First-principles data

Q: What does DFT-r2SCAN give for the (31-1) surface of Ca2Mn3O8 in C2/m (remark: with the H2O split)?
A: The E_ads(H2O) on a metal or metalloid ion is -1.20 eV and the CO adsorption energy minus H2O adsorption energy on a metal/metalloid cation is 0.87 eV.

Q: What does DFT-r2SCAN give for a (01-12)-oriented surface of scandium(III) oxide (Sc2O3) in #167 (remark: with the H2O split)?
A: The E_ads(H2O) on a metal or metalloid ion is -1.40 eV and the H2O adsorption energy minus NH3 adsorption energy on a metal/metalloid cation is -0.32 eV.

Q: What does DFT-r2SCAN give for a (100)-oriented surface of hafnon (hafnium orthosilicate)?
A: The E_ads(H2O) on a metal or metalloid ion is -1.11 eV, the E_ads(NH3) on a metal or metalloid ion is -1.28 eV and the H2O adsorption energy minus NH3 adsorption energy on a metal/metalloid cation is 0.17 eV.

Q: What does DFT-r2SCAN give for CaAgAsO4 (100) in #62 (on: cation)?
A: The E_ads(H2O) on a metal or metalloid ion is -1.48 eV and the E_ads(NH3) on a metal or metalloid ion is -1.19 eV.

Task: estimate the r2SCAN+U result for the (0001) surface of Ga4V2O9 in P-3c1 (remark: with the H2O split).
Answer: E_ads(H2O) on a metal or metalloid ion -1.46 eV and H2O adsorption energy minus NH3 adsorption energy on a metal/metalloid cation -0.01 eV

Task: estimate the r2SCAN+U result for the (010) surface of Gd2W4O15 in P21/c.
Answer: E_ads(H2O) on a metal or metalloid ion -1.40 eV, E_ads(NH3) on a metal or metalloid ion -1.40 eV and H2O adsorption energy minus NH3 adsorption energy on a metal/metalloid cation 0.00 eV